Calculated properties

Zr4C2Sb (space group Cmcm, orthorhombic), 121Sb nuclear gamma resonance (NGR) spectrum; r2SCAN; isomer shift against InSb (Sb): 1.85 mm/s; quadrupole coupling (Sb): 4.11 mm/s; field gradient Vzz (Sb): -9.37 ×10²¹ V/m²; field gradient's asymmetry (Sb): 0.44
Ni5SnAs (space group P4/mmm, tetragonal); r2SCAN; formation energy: -0.2 eV/atom
C4H2CuN2O2 (space group C2/c, monoclinic); r2SCAN+rVV10; magnetic moment: 0.0 μB/atom
gadolinium sesquitelluride (space group Pnma, orthorhombic); r2SCAN+rVV10; electron mass (along b): 0.38 m_e; electron mass (along c): 0.43 m_e; electron mass (along a): 0.53 m_e
Cu3Pt4O12 (space group Im-3, cubic); HSE06; sizes of the largest moments within atomic spheres (Cu): 0.55 μB
PtZn2 (space group Cmcm, orthorhombic); r2SCAN; nearest neighbours (Zn–Zn): 2.64 Å; nearest neighbours (Pt–Zn): 2.65 Å
Ta2WRh (space group P4/mmm); r2SCAN; volume: 16 Å³/atom
SrGa2Si2 (space group P-3m1); r2SCAN; electrons per atom (filled shells, Ga 4s): 1.1; band centre from the Fermi level (filled shells, Ga 4s): -7.15 eV; electrons per atom (filled shells, Ga 4p): 2.0; band centre from the Fermi level (filled shells, Ga 4p): -4.24 eV; electrons per atom (filled shells, Si 3p): 3.3; band centre from the Fermi level (filled shells, Si 3p): -2.77 eV
Rb2AgCdCl5 (space group Cmc21); r2SCAN+rVV10; field gradient Vzz (Ag): 12.2 ×10²¹ V/m²; field gradient's asymmetry (Ag): 0.60; field gradient Vzz (Cd): 4.92 ×10²¹ V/m²; field gradient's asymmetry (Cd): 0.95
A15 Mo3Ga; r2SCAN (remark: metallic, and in good metals electrons carry most of the heat); electronic thermal conductivity by Wiedemann Franz at 300 K: 29 W/(m K); bulk over shear modulus: 1.92; longitudinal sound speed: 6.47 km/s; transverse sound speed: 3.59 km/s; mean sound speed: 4.00 km/s; Debye temperature: 482 K; minimum lattice thermal conductivity: 1.2 W/(m K)
FrLiMoO4 (space group F-43m, cubic); r2SCAN+U; electron effective mass: 2.60 m_e
AuGaAl (space group F-43m, cubic); r2SCAN; mean Bader basin volume (Au): 30.8 Å³; mean Bader basin volume (Ga): 15.9 Å³; mean Bader basin volume (Al): 8.1 Å³
Sr2CuPtO6 (space group I4/m, tetragonal); r2SCAN+U; field gradient Vzz (Sr): -4.52 ×10²¹ V/m²; field gradient's asymmetry (Sr): 0.00; quadrupole coupling size (Sr): 33.3 MHz; highest NQR line (Sr): 5.55 MHz; field gradient Vzz (Cu): -15.3 ×10²¹ V/m²; field gradient's asymmetry (Cu): 0.00
A15 Nb3Os; r2SCAN; absorption of a small sphere in water (400 to 700 nm): 9.0 μm²/μm³; absorption of a small sphere in water (700 to 1350 nm): 3.2 μm²/μm³
Sr3Pt2Sn4 (space group C2/m, monoclinic); r2SCAN; electrons per atom (filled shells, Pt 5d): 9.3; band centre from the Fermi level (filled shells, Pt 5d): -3.11 eV; electrons per atom (filled shells, Sn 5s): 1.6; band centre from the Fermi level (filled shells, Sn 5s): -7.72 eV; electrons per atom (filled shells, Sn 5p): 3.1; band centre from the Fermi level (filled shells, Sn 5p): -2.82 eV
Mn2RuSe4 (space group C2/m); r2SCAN; computed band gap: 0.0 eV
caesium bismuth bromide perovskite; r2SCAN + spin-orbit coupling; r2SCAN gap with the coupling: 1.92 eV [lab value: band gap = 2.5 eV]
YV6Ge6 (space group Immm, orthorhombic); r2SCAN; mean interband ε2 from 800 to 2500 nm: 41
Gd3Bi2O8 (space group Cm, monoclinic); r2SCAN; mean Bader basin volume (Gd): 15.2 Å³; mean Bader basin volume (Bi): 18.4 Å³; mean Bader basin volume (O): 15.0 Å³
UPdCu4 (space group F-43m, cubic); r2SCAN; electrons per atom (filled shells, Cu 3d): 9.7; band centre from the Fermi level (filled shells, Cu 3d): -3.32 eV
Pd6AgAs (space group C2/m, monoclinic); r2SCAN; unscreened plasma energy of free electrons: 4.57 eV; least unscreened plasma energy over polarisations: 4.43 eV; plasmonic quality −ε1/ε2 at 633 nm: 0.47; sunlight absorbed by an opaque piece: 35 %; daylight through a 10 nm film: 28 %; width of hyperbolic range: 0.00 eV
Cs3PrAc2Te6 (space group C2/m, monoclinic); r2SCAN+rVV10 shifted to the HSE06 gap; refractive index at long wavelengths: 2.36; electronic permittivity: 5.56; refractive index at 589 nm: 2.60; birefringence at long wavelengths: 0.099; birefringence at 589 nm: 0.170; onset of direct absorption at 1 per μm: 2.74 eV
Cu2Se (space group C2/m); r2SCAN+rVV10; colour CIELAB (L*): 69; colour CIELAB (a*): 2; colour CIELAB (b*): 7; colour CIELAB (C*): 7
Ba2ZnHfSe5 (space group Cmc21, orthorhombic); r2SCAN+rVV10; field gradient Vzz (Zn): 7.27 ×10²¹ V/m²; field gradient's asymmetry (Zn): 0.38; quadrupole coupling size (Zn): 21.5 MHz; highest NQR line (Zn): 6.27 MHz; field gradient Vzz (Hf): -15.9 ×10²¹ V/m²; field gradient's asymmetry (Hf): 0.41